SrFe2Se4 in I4/m, No. 87, +2.4% biaxial strain in the (001) plane by SevenNet-0 (machine-learned potential) -> E(ε) − E(0) 3.907 meV per atom, mean biaxial stress (tension positive) 1.011 GPa
AgCuHgGeS4 in I-4, No. 82, -3% uniaxial strain along [100] by r2SCAN -> E(ε) − E(0) 2.343 meV per atom, uniaxial tensile stress (negative in compression) -1.119 GPa
La2YScO6 in P21/c, No. 14, -0.8% biaxial strain in the (001) plane by MACE-MPA-0+D3(BJ) (machine-learned potential) -> E(ε) − E(0) 1.503 meV per atom, mean biaxial stress (tension positive) -2.128 GPa
indium fluoride (InF3) in R-3c, No. 167, +1.5% biaxial strain in the (0001) plane, other dimensions held by PET-OMat-S (machine-learned potential) -> E(ε) − E(0) 0.626 meV per atom, mean biaxial stress (tension positive) 0.410 GPa
In3Al4AsBi6 in R3m, No. 160, +0.8% uniaxial strain along [0001] by GAM -> E(ε) − E(0) 0.380 meV per atom, uniaxial tensile stress (negative in compression) 0.421 GPa
Ag5Cu3 in I4mm, No. 107, -2% uniaxial strain along [100] by PET-OMAD-S (machine-learned potential) -> E(ε) − E(0) 1.402 meV per atom, uniaxial tensile stress (negative in compression) -1.382 GPa
InAuAs2 in C2/m, -1.6% biaxial strain in the (001) plane by PET-OMat-S (machine-learned potential) -> E(ε) − E(0) 3.659 meV per atom, mean biaxial stress (tension positive) -1.549 GPa
trirutile-type MgBi2O6, +3% uniaxial strain along [110], other dimensions held by r2SCAN -> E(ε) − E(0) 9.078 meV per atom, uniaxial tensile stress (negative in compression) 7.843 GPa